Simulation summary

Within LAK on r2SCAN geometries, an O atom (bonded to 1 In and 3 Zn; 3.09 Å from the defect) at an O vacancy holding two H (charge +2; as one H on metal and a hydroxyl; the missing O was bonded to 2 In and 1 Zn; nearest metals In at 2.0 Å, In at 2.3 Å, Zn at 2.7 Å, Ga at 3.4 Å and Ga at 3.6 Å) in amorphous-phase InGaZnO4 (remark: such values missed their lab check; a learned potential made the glass; the structure isn't a minimum in HSE06) is found to have a quadrupole coupling C_Q of ¹⁷O of -0.86 MHz.